Calculated properties

pristine Ru(0001), band of the umbrella of CH3 bonded to Ga (2 modes per cell) at the reacting site after the step GaMe3 → GaMe2* + Me*, 1.0 nm² supercell; rev-vdW-DF2 (remark: not checked against measurements; the product may have lower forms); infrared intensity (per cell, field normal to the surface) 1.7 km/mol
densified amorphous SiO2, reaction Si-O + NH3 → Si-NH2 + H-O of one molecule with one Si-O bond, at one 1.62 Å bond picked as typical, with the attacked Si bonded to 4 O, and the leaving O to 2 Si at an angle of 137° to the bond, in the product; r2SCAN+rVV10 (remark: the glass is a bond-switching model; other bonds change too; the attacked bond doesn't fully break); Bader charge of the attacked Si 3.25 e; Bader charge of the leaving O -1.47 e; Bader charge of the molecule's N -1.65 e; Bader charge of the transferred H 0.65 e
amorphous In-Ga-O with In:Ga = 3:1, O atom (bonded to 2 In and 2 Ga at 1.84 to 2.31 Å), defect-free quenched configuration #6; r²SCAN (remark: such values missed their lab check; a learned potential made the glass); quadrupole coupling C_Q of ¹⁷O -2.13 MHz; field-gradient asymmetry η 0.74
Si(100)-(2×1) with every dimer capped by one OH and one H, the OH groups aligned on one side of the row, surface O atom (bonded to Si, and to Hf of the adsorbate; 0.2 Å above the adsorbate-free surface's top heavy atom) beside reacted Hf(NEt2)4 (turned into C16H41HfN4 (with H from the slab, on O)), adsorbate coverage of 0.42 per nm²; PBEsol ΔSCF on r2SCAN+rVV10 geometries (remark: its lab check passed, but had no case like this; the surface is metastable, as it has a lower form; other products may be lower); core-level O 1s binding energy (from the vacuum level of the adsorbate-free surface, calibrated to one measured line) 534.69 eV
m-HfO2(-111) chlorinated to 9.2 Cl per nm², reaction Hf(CH3COO)4* → Hf vacancy + Hf(CH3COO)4(g) at a top Hf atom (originally bonded to 4 O and 3 Cl), surface unit cell of 1.31 nm²; ωB97M-V//r2SCAN+rVV10 (remark: not checked against measurements; includes the strain of a crowded layer; may include a rearrangement of the surface); desorption energy of the etch product 4.06 eV
hydrogen-terminated germanium (110) with one Ge-H bond per top-layer atom, etch step (*Ge)(*GeH)GeCl2 → the surface without it + GeCl2(g) (GeCl2 leaving; once the site has reacted with 1 HCl), 1.36 nm² supercell; r2SCAN+rVV10; change in the cell's outward dipole (at the transition state, from the surface before the step) -0.32 e Å; change in the cell's outward dipole (after the step, with any gaseous product gone, from the surface before the step) 0.31 e Å
HfZrO4 in Pc, C on O's site next to Ti on Hf's site, polar orthorhombic phase, Hf and Zr in alternate (001) planes, charge +1, spin 1/2, on the O site with 2 Hf and 1 Zr at a mean 2.11 Å, about C1 symmetry, nucleus: O with 1 Ti at 1.96 Å, 2 Zr at 2.14 to 2.28 Å and 1 Hf at 2.26 Å, 2.65 Å from the atom with the most spin; HSE06 (remark: this charge is never the stable one); net p spin on the atom (in its PAW sphere) 0.018 electrons
interfacial In dangling bond backed by two P and one O, with H added, in Al2O3 on In-terminated InP(001), bottom cation-terminated (001) InP/Al2O3 interface #2, site 0.3 Å into InP; HSE06 (remark: one site in one model; a lower structure may be missing; a form with H as a separate proton is probably lower; not checked against measurements); binding energy (positive if bound) relative to a free H atom (charge 0 before and after) 2.66 eV
a bilayer of H-MoSTe (S-Mo-Te from the bottom) on H-MoSTe (Te-Mo-S from the bottom) sliding from AbA BaB to AbA CbC stacking, sites lettered from the bottom, anions in capitals; LDA (remark: not checked against measurements; rough, as the gap is nearly or fully closed); sliding barrier (out of AbA CbC stacking) 27.29 meV per unit cell; sliding barrier per area (out of AbA CbC stacking) 2.908 meV/Å²; sliding barrier (out of AbA BaB stacking) 13.36 meV per unit cell; peak interlayer shear stress (out of AbA CbC stacking) 812 MPa
thermal ALD of Rh on Rh(211) from Rh(CH2CHCHCH2)Cp, then O2, doses: 10 Pa for 2 s then 100 Pa for 10 s, with 5 s purges; a mean-field microkinetic model on optB88-vdW//rev-vdW-DF2 (worse than guessing on published processes) (remark: this model missed its lab check; every site acts as a step edge in the model; the precursor already loosens a ligand as it lands; the model has no sink for the precursor's carbon, so any that stays limits growth; crowding rests on a rough rule; saturation is unsure, as dense layers rebuild the surface; self-limited growth); net Rh growth per cycle (300 °C) 4.6 atoms/nm²; net Rh growth per cycle (400 °C) 3.2 atoms/nm²
2H-WSe2 (P63/mmc) with 6.25% of the Se atoms replaced by Br (2.0×10²¹ cm⁻³), layered bulk, neutral dopants in a periodic supercell, undoped r2SCAN+rVV10 lattice parameters, without SOC; TASK on r2SCAN+rVV10 geometries (remark: the same calculation in HSE06 missed its lab check); optical effective mass (undoped host with as many electrons in rigid bands) 0.641 m_e; unscreened plasma energy (undoped host with as many electrons in rigid bands) 2.08 eV
La_Cu substitutional defect in amorphous Cu50Ta50, site average; PBEsol on r2SCAN geometries (remark: the same calculation in r2SCAN missed its lab check; a learned potential made the glass; some hops differ from the host atom's; only 1 site gave a value; sites were chosen for an easy hop of the host's atom); activation energy of the vacancy hop relative to Cu's own (barrier difference less binding) -0.77 eV
thermally driven ALD of molybdenum on Mo(111) with [Mo(η5-C5H5)(CO)2(NO)] in the first half-cycle and H2O in the second, doses: 10 Pa for 2 s then 100 Pa for 10 s, with 5 s purges; a mean-field microkinetic model on r2SCAN+rVV10//rev-vdW-DF2 (worse than guessing on published processes) (remark: this model missed its lab check; the precursor already loosens a ligand as it lands; the model has no sink for the precursor's carbon, so any that stays limits growth; saturation is unsure, as dense layers rebuild the surface; self-limited growth); net Mo growth per cycle (400 °C) 5.7 atoms/nm²
gaseous AgC10H17N2, the monomer of Ag4(C10H17N2)4 (C10H17N2 has SMILES CC1(C)CC2CC(C)(C)[N-]C2=N1), from the crystal with space group Fddd, 2 formula units per primitive cell, an ordered model of a disordered crystal; rev-vdW-DF2; dipole moment 2.59 D; lowest harmonic wavenumber 34 cm-1
TaF5 on Si-terminated TaSi2(10-12) with 3.9 preadsorbed N(CH3)2 per nm², 1.53 nm² surface supercell; r2SCAN+rVV10//rev-vdW-DF2 (remark: the same calculation in rev-vdW-DF2 missed its lab check on clean surfaces); adsorption energy (negative if bound) -0.43 eV
bare, unpassivated (10-10) GaN, In atom (bonded to 3 C, and to N of the surface) of intact adsorbed InMe3, adsorbate coverage of 1.01 per nm²; PBEsol ΔSCF on r2SCAN+rVV10 geometries (remark: not checked against measurements; at best metastable, as a reacted form is lower); core-level In 3d5/2 binding-energy shift (relative to In bonded to 3 C in gaseous InMe3) -1.84 eV
a Si dangling bond (backed by two C and one O) near the interface of SiO2 on 3C-SiC(001), 0.7 Å into the 3C-SiC from interface 1, total charge 0, reaction: Si• + H2 → Si-H + H; HSE06 (remark: one path at one site in one model; this method missed its lab check); forward barrier 0.70 eV; reverse barrier 0.05 eV; reaction energy (final less initial state) 0.65 eV
alpha-Al2O3 in R-3c, Mg on Al's site next to N on O's site, charge 0, spin 1, about C1 symmetry, nucleus: O with 4 Al at 1.85 to 2.01 Å, 2.63 Å from the atom with the most spin; HSE06; principal ¹⁷O hyperfine value (smallest in size) -0.44 MHz; principal ¹⁷O hyperfine value (middle in size) -0.52 MHz; principal ¹⁷O hyperfine value (largest in size) -13.5 MHz; core-polarization part of the isotropic ¹⁷O hyperfine coupling 3.30 MHz
ZnO:Na,Y (8.33 and 8.33 cat%, respectively), layered hexagonal structure with the layers fixed flat, fully relaxed Zn40Na4Y4O48 supercell, one special quasi-random structure; r2SCAN+rVV10; mean Bader charge of Zn 1.30 e; mean Bader charge of Na 0.85 e; mean Bader charge of Y 2.15 e; mean Bader charge of O -1.33 e
initially bare rutile SnO2(110), after adsorbing 3.1 H per nm², reaction 1/2 H2(g) → H(surface), 1.29 nm² cell; HSE06//r2SCAN+rVV10 (remark: not checked against measurements; a rebuilt layer, which a real surface needn't reach; electrons probably enter the slab's conduction band, so it's sensitive to the cell and method; sensitive to the slab's thickness); mean reaction energy (from zero up to this coverage) -0.94 eV; mean reaction energy (from 1.6 per nm² up to this coverage) -0.89 eV
C on Ga's site with added H near the interface of Al2O3 on GaN(0001), depth 1.3 Å in the GaN, Ga-polar (0001) face against Al2O3, interface 1; HSE06 (remark: one site in one model); net spin moment (charge state -1) 1 μB; largest Hirshfeld spin of one atom, on C (charge state -1) 0.54 μB
ScAl in Pm-3m, free-standing [110] NW (diameter 0.45 nm), 4 atoms per unit cell, composition Al2Sc2, T = 300 K, transport along the wire axis; r²SCAN (remark: not checked against measurements; magnetic here, unlike the bulk, perhaps spuriously; functionals differ widely on its moments; gapped, so only thermal carriers conduct and the value is very unsure); ballistic conductance 0.0001 G₀; ballistic conductance per cross-sectional area 0.0001 ×10¹⁵ S/m²; ratio to the bulk's ballistic conductance per area 0.0002; ratio to the bulk's conductivity (at the same constant relaxation time) 0.000
monoclinic gallium sesquioxide, Se dopant on an O site (SeO), charge +1, spin 1/2, on the O site with 3 Ga at a mean 1.91 Å, about C1 symmetry, nucleus: Ga with 5 O at 1.92 to 2.14 Å and 1 Se at 2.40 Å, 2.4 Å from the atom with the most spin; r2SCAN on HSE06 geometries (remark: this charge is never the stable one; the isotropic part lacks core polarization; in a test radical the isotropic part was over 25% off the all-electron value); isotropic ⁶⁹Ga hyperfine coupling a -37.6 MHz; axial ⁶⁹Ga hyperfine coupling b (A∥ = a + 2b) 0.48 MHz
wurtzite AlN in P63mc, B on Al's site next to Mg on Al's site, charge 0, spin 1/2, about Cs symmetry, nucleus: N with 1 B at 1.47 Å, 2 Al at 1.90 to 1.91 Å and 1 Mg at 2.12 Å, 3.26 Å from the atom with the most spin; DD-PBE0 on HSE06 geometries; isotropic ¹⁴N hyperfine coupling a 1.97 MHz; axial ¹⁴N hyperfine coupling b (A∥ = a + 2b) 1.39 MHz; net spin on the atom (in its Voronoi cell) 0.024 electrons